Ag on Al's site in wurtzite AlN (P63mc) (charge 0, spin 1, about C1 symmetry, nucleus: Al with 4 N at 1.88 to 1.90 Å, 4.59 Å from the atom with the most spin) was studied in PBEsol on HSE06 geometries (remark: the isotropic part lacks core polarization), where its isotropic ²⁷Al HFCC equals -5.36 MHz and its b(²⁷Al) = (A_∥ − A_iso)/2 equals 0.41 MHz. Nb_Al in α-Al2O3 (charge -1, spin 3/2, about C3 symmetry, nucleus: Al with 6 O at 1.84 to 2.01 Å, 3.52 Å from the atom with the most spin, mean of 3 alike) was studied in PBEsol on HSE06 geometries (remark: the isotropic part lacks core polarization), where its isotropic ²⁷Al HFCC equals 8.89 MHz and its b(²⁷Al) = (A_∥ − A_iso)/2 equals 0.69 MHz.